Calculated properties

According to r2SCAN on HSE06 geometries, a pair made of F at an interstitial site and H at an interstitial site (F_i–H_i) in m-zirconia (charge -1, spin 1/2, about C1 symmetry, nucleus: Zr with 7 O at 2.06 to 2.28 Å, 3.34 Å from the atom with the most spin) (remark: hardly checked against measurements for such a metal; this charge is never the stable one; much of the isotropic part may be the PAW potential's error; the isotropic part is numerically unsure by about 3 MHz; the orbital term is left out, and may be large; the isotropic part lacks core polarization; in a test radical the isotropic part was over 25% off the all-electron value) has a ⁹¹Zr Fermi contact term A_iso of 7.52 MHz. At the HSE level, a vacancy of Hf in HfZrO4 (space group Pc) (polar orthorhombic phase, Hf and Zr in alternate (001) planes, charge -1, spin 1/2, about C1 symmetry, nucleus: Zr with 7 O at 1.98 to 2.29 Å, 4.63 Å from the atom with the most spin) (remark: the state is in doubt; the isotropic part is numerically unsure by about 3 MHz; the isotropic part lacks core polarization) shows a ⁹¹Zr Fermi contact term A_iso of -0.14 MHz.